First-principles data

With rev-vdW-DF2, we obtain for an ordered monolayer of the thiol C8H18S (R-SH → RS* + H*, R = octyl, H* on a surface anion) on bare rutile SnO2(110) (4.66 molecules per nm², 2 per cell) (remark: this kind of calculation missed its lab check; sensitive to the slab's thickness; such tilts were far too large; the slab's gap closes, so charge may pass between its sides) a mean tilt of the tails from the surface normal of 29.5 degrees.
Calculations on the Si_C defect near the polar-face SiO2/4H-SiC interface (4H-SiC(000-1) C face against SiO2, interface 2, 3.0 Å into the 4H-SiC, 4 Si nearest neighbours) with HISS (remark: one site in one model; shallow levels aren't counted; includes a wider rearrangement of the stack) yield a stable charge with the Fermi level at the VBM of 4H-SiC of 2 e and a stable charge with the Fermi level at the CBM of 4H-SiC of -2 e.
Calculations on gaseous SiMe3(vinyl) (name: vinyltrimethylsilane) with binary-encounter-Bethe (BEB) theory on Hartree-Fock orbitals with an ωB97M-V threshold (remark: not checked against measurements) yield a total electron-impact ionization cross section at 10 eV of 0.0448 Å², a total electron-impact ionization cross section at 12 eV of 0.450 Å², a total electron-impact ionization cross section at 15 eV of 1.88 Å², a total electron-impact ionization cross section at 20 eV of 5.75 Å², a total electron-impact ionization cross section at 30 eV of 11.3 Å² and a total electron-impact ionization cross section at 50 eV of 15.8 Å².
With r2SCAN+rVV10, we obtain for the band of the Hf-N stretch of NH bonded to Hf and Si (mixed with the skeletal bend at Si bonded to N and three Si; one mode per cell) at the reacting site after the step N-H* + HfCl4 → N-HfCl3* + HCl on Si(100)-(2×1) with coadsorbed NH2 and H (one pair per dimer, all NH2 along one edge of the dimer row) (cell area 1.2 nm²) (remark: not checked against measurements; this method's intensities are noisy on Si and Ge, and weak ones by twofold or more; the product may have lower forms) an infrared intensity (per cell, field normal to the surface) of 0.1 km/mol.
Calculations on Mo(CO)6 adsorbed on a full inhibitor layer of pyrrole (bound by pyrrole → C4H4N* + ½ H2; 4.6 per nm²), less one molecule per cell, on clean (110) facet of Mo (1.54 nm² supercell) with r2SCAN+rVV10 yield a shortest distance from the molecule's O to the surface's Mo of 2.26 Å, a height of the precursor's Mo above the undisturbed layer's top heavy atom of 0.9 Å and a net Bader charge of the adsorbed molecule of -0.24 e.
With PBEsol ΔSCF on r2SCAN+rVV10 geometries, we obtain for an Al atom (in C3H7AlO; bonded to O, and to 3 O of the surface) of the adsorbed product of the step O-H* + O-AlMe(OiPr)* → (O)2Al(OiPr)* + CH4 (earlier: AlMe2(OiPr) monomer binds at O-H and loses Me as CH4) on hydroxylated α-Al2O3(0001), with 15.3 bridging OH per nm² (coverage 0.73 per nm²) (remark: its lab check passed, but had no case like this; the product may have lower forms) a core-level Al 2p3/2 binding-energy shift (relative to the substrate's own line) of 0.21 eV.
With HSE06, we obtain for La on Hf's site next to a vacancy of O in monoclinic HfO2 (P21/c) (charge -2, spin 1/2, on the O site with 3 Hf at a mean 2.08 Å, about C1 symmetry, nucleus: Hf with 7 O at 2.05 to 2.24 Å, 3.53 Å from the atom with the most spin) (remark: hardly checked against measurements for such a metal; the orbital term is left out, and may be large; the isotropic part lacks core polarization) an isotropic ¹⁷⁷Hf hyperfine coupling a of 14.6 MHz and an axial ¹⁷⁷Hf hyperfine coupling b (A∥ = a + 2b) of 0.58 MHz.
With rev-vdW-DF2, we obtain for the reaction C2H6* → 2 CH3* on Al-terminated RuAl(100) (remark: this method missed its lab check) an activation barrier from the adsorbed reactant of 2.45 eV and an energy of the transition state relative to the gas-phase reactant of 2.25 eV.
Calculations on an In atom (bonded to 5 O at 2.03 to 2.29 Å) in a-InGaZnO4 at a low density of 5.24 g/cm³ (non-defective cell, melt-quench realization 7) with r2SCAN (remark: such values missed their lab check, which had only other elements; a learned potential made the glass) yield a quadrupole coupling C_Q of ¹¹⁵In of -132 MHz and a field-gradient asymmetry η of 0.38.
Calculations on an O atom (bonded to 1 In and 2 Ga; 3.60 Å from the defect) at interstitial H (charge -1; as H on metal; nearest metals Zn at 1.6 Å, Zn at 2.0 Å, Ga at 2.5 Å, In at 3.2 Å and In at 3.2 Å) in amorphous In-Ga-Zn oxide (In:Ga:Zn = 4:2:3) with HSE06 on r2SCAN geometries (remark: such values missed their lab check; a learned potential made the glass; usually not the lowest form at this charge) yield a quadrupole coupling C_Q of ¹⁷O of -5.03 MHz.
Calculations on an ordered monolayer of the silanetriol C8H20O3Si (O-H* + R-Si(OH)3 → O-Si(OH)2R* + H2O, R = octyl) on 4H-SiC(0001), with one OH on each top Si atom (3.49 molecules/nm², 2 per cell) with r2SCAN+rVV10 on rev-vdW-DF2 geometries (remark: not checked against measurements; on the hexagonally stacked one of this polytype's two terraces; the silanes aren't cross-linked) yield a reaction energy per molecule (from the uncoated surface and the gas, negative if favourable) of -0.96 eV.
With transition-state theory on rev-vdW-DF2//r2SCAN+rVV10 (no better than guessing on published processes), we obtain for the initial uptake of tricarbonyl(trimethylenemethane)ruthenium after the inhibitor pentanenitrile (100 Pa; a full layer wherever it stays) on bare Ru(0001) versus methylated amorphous SiO2 (a model of SiOCH), with 2.8 Si-CH3 and 1.4 OH per nm² (precursor at 10 Pa) (remark: this method missed its lab check on sticking probabilities; first steps on ideal surfaces, not a film's selectivity; one patch of a glass that a learned potential made; the limits are for a further step that takes 1 s or no time; the slab may have a lower form; this approach missed its lab check on selectivity; uptake on Ru(0001) is rough; uptake on SiOCH may be too low) a lower limit of log10 of the uptake rate on Ru(0001) over that on SiOCH (250 °C) of -0.7, a lower limit of log10 of the uptake rate on Ru(0001) over that on SiOCH (350 °C) of -0.7, a upper limit of log10 of the uptake rate on Ru(0001) over that on SiOCH (250 °C) of 1.7 and a upper limit of log10 of the uptake rate on Ru(0001) over that on SiOCH (350 °C) of 3.4.
With B2GP-PLYP-D3(BJ)//ωB97X-D3(BJ), we obtain for the gas-phase dissociative ionization e⁻ + Ta(NEtMe)2 → Ta(NEtMe) + NEtMe⁺ (rearranged) + 2 e⁻ (remark: not checked against measurements; spin-contaminated) a thermochemical threshold energy at 0 K of 9.30 eV.
With r2SCAN-D4//ωB97X-D3(BJ), we obtain for the gas-phase EI fragmentation Si(O)H(OH) + e⁻ → [SiO(OH)]⁺ + H + 2e⁻ (remark: not checked against measurements) a thermochemical threshold energy at 0 K of 12.83 eV.
With HSE06 + Boltzmann transport with a constant mean free path, we obtain for YPb3 (Pm-3m) (r2SCAN structure) (remark: not checked against measurements) a transverse orbital magnetoresistance Δρ/ρ (averaged over three axes, with field times mean free path at 100 T nm) of 2.9 %, a transverse orbital magnetoresistance Δρ/ρ (averaged over three axes, with field times mean free path at 1000 T nm) of 51 %, a longitudinal orbital magnetoresistance Δρ/ρ (averaged over three axes, with field times mean free path at 100 T nm) of 2.1 % and a longitudinal orbital magnetoresistance Δρ/ρ (averaged over three axes, with field times mean free path at 1000 T nm) of 29 %.
Calculations on NiAs-type SnIr with r2SCAN + Boltzmann transport (remark: this method missed its lab check) yield a phonon-limited resistivity at 673 K (along a) of 18.2 μΩ cm, a phonon-limited resistivity at 673 K (along c) of 39.9 μΩ cm and a phonon-limited resistivity at 673 K (averaged over directions) of 22.2 μΩ cm.
With PBEsol, we obtain for perovskite CaTiO3 ((110) film at -2% biaxial strain, space group Pnma, pseudocubic axes a ≤ b, single domain at 0 K and fixed strain) (remark: the same calculation in r2SCAN+rVV10 missed its lab check; r2SCAN+rVV10 overestimates undoped CaTiO3's permittivity) a permittivity between fields of ±1 MV/cm (normal to the film) of 241, a polarization induced by 1 MV/cm (normal to the film) of 21.24 μC/cm² and an energy density stored at 1 MV/cm (normal to the film) of 6.02 J/cm³.
With PBEsol, we obtain for Hf0.5Zr0.5O2 in the polar orthorhombic Pca2_1 structure doped with Ge at 3.12% of cation sites and containing uncompensated O vacancies at 1.56% of O sites (mechanically free, single SQS configuration Zr16Hf15GeO63, uniform polarization flip, spacer layers turn polar and polar layers turn into spacers) (remark: not checked against measurements) an energy of the reversed state relative to the start, with the dopants left in place of 17.3 meV per formula unit and a spontaneous polarization (half the charge switched along c) of 49.8 μC/cm².
Calculations on gaseous SiH(OEt)2 (name: diethoxohydridosilicon) with binary-encounter-Bethe (BEB) theory on Hartree-Fock orbitals with an ωB97M-V threshold (remark: not checked against measurements) yield a peak total electron-impact ionization cross section of 16.6 Å² and an electron energy at the peak of the ionization cross section of 79 eV.
With LAK on r2SCAN geometries, we obtain for a Zn atom (neighbours O at 1.97, 1.97, 1.98 and 2.11 Å; nearest metal Zn at 2.79 Å; 2.51 Å from the defect) at an O vacancy (charge +2; the missing O was bonded to 1 In and 3 Zn; nearest metals Zn at 1.8 Å, Zn at 2.4 Å, Zn at 2.5 Å, Zn at 2.9 Å and In at 3.2 Å) in a-InGaZnO (In:Ga:Zn = 5:1:6) (remark: such values missed their lab check; a learned potential made the glass) a quadrupole coupling C_Q of ⁶⁷Zn of 21.1 MHz and a field-gradient asymmetry η of 0.64.
Calculations on t-phase Hf0.5Zr0.5O2 (P42/nmc) with 6.25% Yb (cation-site basis) and 1.56% compensating O vacancies (O-site basis) (no applied stress, one SQS realization with cell contents Hf15Zr15Yb2O63) with r2SCAN+rVV10 (remark: not checked against measurements) yield a Hill bulk modulus of 200 GPa and a Hill shear modulus of 73 GPa.
With rev-vdW-DF2, we obtain for a parallel bilayer of CdI2-type ZnCl2 on H-MoTe2 in AbA BcA stacking (stacking written from the bottom layer up, anion sites capitalized, lattice mismatch fully accommodated by strain) (remark: not checked against measurements) a valence band maximum relative to the vacuum above of -4.996 eV and a conduction band minimum relative to the vacuum above of -3.866 eV.
Calculations on a Zn atom (bonded to 4 O; 3.95 Å from the defect) at interstitial H (charge +1; as a hydroxyl; nearest metals Zn at 2.5 Å, Zn at 2.6 Å, In at 2.8 Å, Zn at 2.9 Å and Zn at 3.0 Å) in amorphous In-Ga-Zn oxide (In:Ga:Zn = 2:1:2) with r2SCAN (remark: not checked against measurements; a learned potential made the glass; without the cell's charged background, about 0.2 eV higher per unit of positive charge; with the core hole its sign may differ) yield an initial-state Zn 1s binding-energy shift (relative to its element's mean in the defect-free film) of -0.04 eV and an initial-state Zn 1s binding-energy shift (relative to the same atom without the defect) of 0.13 eV.
With LDA on r2SCAN+rVV10 geometries, we obtain for a slab model of the orthorhombic Pca21 ZrO2 (101) surface (free-standing, 8 cation layers) (bulk P along [001], H2O surface density of 3 per 37 Å² on each of the two faces) (remark: not checked against measurements; includes the effect of the field from its faces' net charge; it may have no barrier to the lower form; only metastable) an excess energy per surface area (mean of both faces, relative to the crystal and free H2O at 0 K) of -0.285 J/m² and an energy relative to the bulk monoclinic (P21/c) phase and free H2O at 0 K of -42.3 meV per cation.
Calculations on the reaction MoCl5 → MoCl4* + Cl* at a full inhibitor layer of butylphosphonic acid (bound by BuPO3H2 → PC4H10O3* + ½ H2; 5.4 per nm²), less one molecule per cell, on bare Cu(111) (1.48 nm² cell) with rev-vdW-DF2//r2SCAN+rVV10 (remark: not checked against measurements; from a constrained structure, not a true saddle; the inhibitors move aside, over an unknown barrier; the reference layer relaxed to a lower form; the top may be a constrained point on the way into the layer) yield a transition-state energy (relative to the separated reactants) of 0.48 eV and a shift of the transition-state energy by the inhibitor (inhibited less uninhibited surface, each at its best site) of 2.87 eV.
With optB88-vdW//r2SCAN+rVV10, we obtain for an inhibitor layer of methanesulfonic acid (bound by MeSO3H → CH3SO3* + ½ H2) on clean (110) facet of W (1.48 nm² supercell) (remark: r2SCAN+rVV10 missed its lab check on layers' densities and losses) a reaction energy per added molecule (from 0 to 0.7 per nm²) of -2.52 eV, a reaction energy per added molecule (from 0.7 to 1.3 per nm²) of -2.53 eV, a reaction energy per added molecule (from 1.3 to 2 per nm²) of -2.43 eV, a reaction energy per added molecule (from 2 to 2.7 per nm²) of -2.53 eV, a reaction energy per added molecule (from 2.7 to 3.4 per nm²) of -2.73 eV and a reaction energy per added molecule (from 3.4 to 4 per nm²) of -2.65 eV.
With r2SCAN, we obtain for single missing O atom in a stack of amorphous Al2O3 between two Mo(110) electrodes (N = 8.9×10¹³ cm⁻², a-Al2O3 site coordinated to 3 Al, 3.3 Å from the electrode's outermost plane at interface 2) (remark: one site in one model; includes a wider rearrangement of the stack; another form of the defect shifts it differently; only its sign was checked against measurements) a shift of the electron barrier (positive if the effective work function rises) of -0.60 eV.
Calculations on interstitial Hf near the interface of monoclinic HfO2(001) on amorphous SiO2 (1.1 Å into the amorphous SiO2 from interface 2, bonded to 5 O at charge +4, bonded to 6 O at charge -2) with TASK (remark: one site in one model; a metastable level in HSE06; includes a wider rearrangement of the stack; the defect moves or rebonds away from this site; the same calculation in HSE06 missed its lab check) yield a transition level above valence band of monoclinic HfO2 (+3/+2) of 2.48 eV, a transition level above valence band of monoclinic HfO2 (+2/+1) of 4.13 eV, a transition level above valence band of monoclinic HfO2 (+1/0) of 3.38 eV and a transition level above valence band of monoclinic HfO2 (-1/-2) of 5.13 eV.
With r2SCAN-D4/SMD//B3LYP-D4, we obtain for Si–O scission in SiO2 by NH2OH(aq) (attacking atom: O, cluster model: Si(OH)2F-OSi(OH)3) (3 extra explicit H2O, [etchant] = 1 M, associative alternative to the lowest pathway found) (remark: this method missed its lab check) a Gibbs energy barrier at 25 °C (largest rise from the reactants or any minimum reached first) of 69.0 kJ/mol.
Calculations on a 5-layer stack of MoS2 in AbA CaC BcB CbC BaB stacking (stacking written from the bottom layer up, anion sites capitalized) with rev-vdW-DF2 (remark: not checked against measurements) yield a lattice constant (fixed at the lone layer's) of 3.163 Å, an interlayer binding energy (per interface) of 22.68 meV/Å², an electrostatic potential step (vacuum above minus below) of 63.0 mV and an out-of-plane 2D polarization (positive upward) of 0.558 pC/m.
Calculations on the elementary step CH2NHC* + * → CHNHC* + H* on Ni(111) with optB88-vdW//rev-vdW-DF2 (remark: not checked against measurements) yield a reaction energy (each species adsorbed separately) of 0.20 eV.
Calculations on half-Heusler MgNiSb (F-43m) (r2SCAN structure) with r2SCAN + Boltzmann transport with a constant mean free path (remark: not checked against measurements) yield a transverse orbital magnetoresistance Δρ/ρ (averaged over three axes, with field times mean free path at 100 T nm) of 0.62 %, a transverse orbital magnetoresistance Δρ/ρ (averaged over three axes, with field times mean free path at 1000 T nm) of 19 %, a longitudinal orbital magnetoresistance Δρ/ρ (averaged over three axes, with field times mean free path at 100 T nm) of 0.67 % and a longitudinal orbital magnetoresistance Δρ/ρ (averaged over three axes, with field times mean free path at 1000 T nm) of 17 %.